Simulation summary

| Compound | Symmetry | Functional | Result |
|---|---|---|---|
| FeOF | P21 | r2SCAN+U | mean Fe Bader volume 7.7 Å³; mean O Bader volume 13.1 Å³; mean F Bader volume 12.4 Å³ |
| SSc3 | Cmcm, #63 | r²SCAN | mean Sc Bader volume 17.8 Å³; mean S Bader volume 24.1 Å³ |
| Mg14NiO16Sr | Pmmm, #47 | r2SCAN+U | mean Sr Bader volume 12.9 Å³; mean Mg Bader volume 4.6 Å³; mean Ni Bader volume 8.7 Å³; mean O Bader volume 14.4 Å³ |
| Cl6KMo | Cm, #8 | r2SCAN+U+rVV10 | mean K Bader volume 21.7 Å³; mean Mo Bader volume 11.2 Å³; mean Cl Bader volume 29.8 Å³ |
| AuMgTiZn | F-43m, #216 | r²SCAN | mean Mg Bader volume 5.5 Å³; mean Ti Bader volume 11.4 Å³; mean Au Bader volume 29.3 Å³; mean Zn Bader volume 19.7 Å³ |
| CrO6Rh2 | P4_2/mnm, #136 | r²SCAN | mean Cr Bader volume 6.9 Å³; mean Rh Bader volume 10.6 Å³; mean O Bader volume 10.4 Å³ |
| HoInTe2 | R-3m | r2SCAN+rVV10 | mean Ho Bader volume 17.5 Å³; mean In Bader volume 29.4 Å³; mean Te Bader volume 42.2 Å³ |
| FeMg10O11 | P-1, #2 | r2SCAN+U | mean Mg Bader volume 4.5 Å³; mean Fe Bader volume 9.1 Å³; mean O Bader volume 13.9 Å³ |
| LaIrGe2 | Immm | r²SCAN | mean La Bader volume 20.9 Å³; mean Ir Bader volume 22.9 Å³; mean Ge Bader volume 19.1 Å³ |
| F8Na2Np | I4/mmm, #139 | r2SCAN+U | mean Na Bader volume 8.2 Å³; mean Np Bader volume 13.1 Å³; mean F Bader volume 15.1 Å³ |
| B2K3Nb3O12 | P-62m, #189 | r²SCAN | mean K Bader volume 18.0 Å³; mean Nb Bader volume 8.9 Å³; mean B Bader volume 1.8 Å³; mean O Bader volume 14.9 Å³ |
| CsYbP2O7 | P21/c | r²SCAN | mean Cs Bader volume 36.6 Å³; mean Yb Bader volume 12.3 Å³; mean P Bader volume 2.8 Å³; mean O Bader volume 17.2 Å³ |
| μ-Fe6Ta7 | - | r²SCAN | mean Ta Bader volume 16.1 Å³; mean Fe Bader volume 13.3 Å³ |
| NiPd2Sb6 | P-31m, #162 | r²SCAN | mean Ni Bader volume 15.3 Å³; mean Pd Bader volume 19.5 Å³; mean Sb Bader volume 25.7 Å³ |
| Ca2PtZn4Ge3 | P-4m2 | r²SCAN | mean Ca Bader volume 14.0 Å³; mean Pt Bader volume 24.8 Å³; mean Zn Bader volume 15.6 Å³; mean Ge Bader volume 23.4 Å³ |
| LiBaLaCl6 | P-31c | r2SCAN+rVV10 | mean Li Bader volume 3.8 Å³; mean Ba Bader volume 28.1 Å³; mean La Bader volume 20.8 Å³; mean Cl Bader volume 35.8 Å³ |
| IrB3 | P-6m2 | r²SCAN | mean Ir Bader volume 14.6 Å³; mean B Bader volume 6.5 Å³ |
| GeRuY2 | P2_1/m, #11 | r²SCAN | mean Y Bader volume 16.8 Å³; mean Ru Bader volume 28.4 Å³; mean Ge Bader volume 27.1 Å³ |
| Ag2InGa3 | R-3m | r²SCAN | mean Ag Bader volume 19.4 Å³; mean In Bader volume 20.8 Å³; mean Ga Bader volume 18.1 Å³ |
| CaCu2In5 | Immm, #71 | r²SCAN | mean Ca Bader volume 16.7 Å³; mean Cu Bader volume 18.8 Å³; mean In Bader volume 24.8 Å³ |
| Fe2Ni9Ta | P4/mmm, #123 | r²SCAN | mean Ta Bader volume 12.2 Å³; mean Fe Bader volume 10.2 Å³; mean Ni Bader volume 11.4 Å³ |
| Al8ScY3 | P3m1, #156 | r²SCAN | mean Y Bader volume 16.9 Å³; mean Sc Bader volume 13.4 Å³; mean Al Bader volume 21.5 Å³ |
| Cu3GaSc2 | Fmmm, #69 | r²SCAN | mean Sc Bader volume 11.2 Å³; mean Cu Bader volume 17.8 Å³; mean Ga Bader volume 19.4 Å³ |
| nitrosyl chloride | P2_1/c, #14 | r2SCAN+rVV10 | mean N Bader volume 11.0 Å³; mean Cl Bader volume 29.4 Å³; mean O Bader volume 14.2 Å³ |